r2SCAN run on MoMn2Ga [P4/mmm] (remark: doubtful) finished: density of states within about 0.2 eV of the Fermi level = 0.568 states/eV per atom, mean Fermi velocity = 3.325 10⁵ m/s, spin polarisation near the Fermi level = 43.04 %, largest spin moment on one atom = 3.435 μB
vdW-DF2 run on InTi4SiC2 [P-6m2], (11-20) face, 7.7 Å slab finished: density of states within about 0.2 eV of the Fermi level = 0.658 states/eV per atom
MACE-MPA-0+D3(BJ) (machine-learned potential) run on AlGaNSb [Cc], neutral N vacancy defect, 40-site supercell, all Δμ = 0 relative to the elemental phases finished: formation energy = 1.34 eV
HISS run on Al3GaP2Sb2 [Cm], (010) face, 10.3 Å slab finished: calculated band gap = 1.59 eV
r2SCAN+rVV10 run on LaBaNO [R3m], (11-20) face, 5.7 Å slab finished: surface energy = 1.31 J/m2
PET-MAD-S 1.6 (machine-learned potential) run on InAu3CuSb [R3m] finished: formation energy = 0.05 eV/atom
HSE06 run on SnNiLa3 [P63/mmc], (10-10) face, 6.4 Å slab finished: work function = 3.12 eV
r2SCAN+rVV10 run on IrFeB [Fdd2], (100) face, 8.4 Å slab finished: density of states within about 0.2 eV of the Fermi level = 0.522 states/eV per atom, spin polarisation near the Fermi level = -31.04 %, largest spin moment on one atom = 3.133 μB